Computed values

amorphous SiO2 with 4.1 OH per nm², (cyclopentadienyl)tris(dimethylamido)hafnium adsorbed on a full inhibitor layer of acetic acid (bound by AcOH + OH* → C2H3O2* + H2O; 3.4 per nm²), 1.45 nm² cell by transition-state theory on rev-vdW-DF2//r2SCAN+rVV10 (remark: not checked against measurements; one patch of a glass that a learned potential made; the slab has a lower form; with estimated vibrations) => log10 of the rate constant of molecular desorption in s⁻¹ (150 °C) 12.1
clean Ru(0001), (cyclopentadienyl)tris(dimethylamido)hafnium adsorbed on a full inhibitor layer of butanal (bound by butanal → C4H7O* + ½ H2; 3.8 per nm²), less one molecule per cell,, 1.57 nm² cell by transition-state theory on rev-vdW-DF2//r2SCAN+rVV10 (remark: not checked against measurements; the inhibitors move aside, over an unknown barrier; with estimated vibrations) => log10 of the rate constant of molecular desorption in s⁻¹ (150 °C) 11.6
bare W(110), tetrakis(dimethylamido)hafnium adsorbed on a full inhibitor layer of benzaldehyde (bound by benzaldehyde → C7H5O* + ½ H2; 2.0 per nm²), 1.48 nm² cell by transition-state theory on r2SCAN+rVV10 (remark: not checked against measurements; with estimated vibrations) => log10 of the rate constant of molecular desorption in s⁻¹ (150 °C) 11.3
amorphous Si$_{3}$N$_{4}$ with 4.3×10¹⁴ cm⁻² NH$_{2}$ and 4.3×10¹⁴ cm⁻² NH, H2 adsorbed on a full inhibitor layer of trichloro(propyl)silane (bound by Si(nPr)Cl3 + H* → SiC3H7Cl2* + HCl; 2.6 per nm²), 1.16 nm² cell by transition-state theory on HSE06-D3(BJ)//r2SCAN+rVV10 (remark: r2SCAN+rVV10 missed its lab check on layers' densities and losses; one patch of a glass that a learned potential made; the slab has a lower form) => log10 of the rate constant of molecular desorption in s⁻¹ (150 °C) 12.9, log10 of the rate constant of molecular desorption in s⁻¹ (250 °C) 12.9, log10 of the rate constant of molecular desorption in s⁻¹ (350 °C) 12.8, log10 of the rate constant of molecular desorption in s⁻¹ (450 °C) 12.8